Formula & Space group & Case & Theory & Remark & Result \\
\hline
NaSbSe2 & Pmmn & - & MACE-MPA-0 (machine-learned potential) & - & formation energy -0.6 eV/atom \\
MnFeNi$_{2}$Ge$_{2}$ & #164 & (1+1) SL & GGA-PBE & - & formation energy -0.2 eV/atom \\
ordered Mo$_{0.5}$W$_{0.5}$Si$_{2}$ & #123 & (1+1) SL & GGA-PBE & - & formation energy -0.4 eV/atom \\
WSSe & - & two-dimensional (2D) nanosheet & r²SCAN+D3(BJ)+SOC & doubtful & ionization potential 5.0 eV \\
ordered Mg$_{0.5}$Zn$_{0.5}$S$_{0.25}$Se$_{0.5}$Te$_{0.25}$ & #113 & (2+2) SL & MACE-MPA-0 (machine-learned potential) & - & bulk modulus 49 GPa \\
Bi$_{2}$Se$_{2}$Te & - & two-dimensional (2D) nanosheet, parallel bilayer, Se-on-Bi stacking & HSE06@PBE & - & electron affinity 4.5 eV \\
ordered TaMo$_{0.5}$W$_{0.5}$N$_{2}$ & #187 & (1+1) SL & r2SCAN meta-GGA & - & formation energy -0.8 eV/atom \\
C & - & sheet, two layers, parallel, C over a hollow & DFT-LDA & - & binding energy of the two layers 0.147 J/m² \\
Li$_{3}$PSe$_{2}$S$_{2}$ & #42 & (1+1) SL & GGA-PBE & - & volume 22 Å³/atom \\
ZrSnS$_{3}$Te & #4 & (4+4) SL & PET-OMAD-S (machine-learned potential) & - & volume 30 Å³/atom \\
HCdOCl & #186 & - & DFT-LDA & - & electron effective mass 0.29 m_e \\
ordered Ga$_{0.5}$Al$_{0.5}$P & #160 & - & PBE+D3 & - & volume 21 Å³/atom \\
AlVSe$_{2}$S$_{2}$ & #6 & (1+1) SL & LDA (VWN) & - & magnetic moment 0.0 μB/atom \\
ordered PbSnTe$_{0.5}$S$_{0.5}$Se & #123 & (1+1) SL & rev-vdW-DF2 & - & shear modulus (Hill average) 26.48 GPa; Young's modulus (Hill average) 66.68 GPa; elastic constant C11 80.15 GPa; elastic constant C12 49.23 GPa; elastic constant C13 10.30 GPa; elastic constant C33 115.3 GPa \\
ordered In$_{0.5}$Ga$_{0.5}$P$_{0.5}$Sb$_{0.25}$As$_{0.25}$ & #156 & (1+1) SL & GGA-PBEsol & - & density 5.131 g/cm³; mean distance to the nearest neighbour 2.493 Å; lattice constant a 4.129 Å; lattice constant c 13.76 Å; mean distance from As to its 4 nearest neighbours 2.496 Å; mean distance from Sb to its 4 nearest neighbours 2.731 Å \\
Ge2SbBiSe5 & - & sheet, two layers, parallel, Se over Se & HSE06 hybrid DFT & - & ionization potential 5.5 eV \\